First-principles data

formula  symmetry  theory  density of states at the Fermi energy [per eV per atom]
strontium silver silicide (Sr2AgSi)  R3m, rhombohedral  r2SCAN+rVV10  0.41
Pt9AuGa2  P4/mmm  r²SCAN  0.96
gold silicide (Au8Si)  I4/mmm, tetragonal  r²SCAN  0.33
Sc-Pd-Ag compound Sc3Pd4Ag  R-3m, rhombohedral  r²SCAN  0.62
TaRuRhCu  F-43m  r²SCAN  1.00
Ti2AsSe6  C2/m, monoclinic  r2SCAN+rVV10  0.28
Y3Ru3Ga8  Immm  r²SCAN  0.43
WRh2Pt4  C2/m  r²SCAN  0.77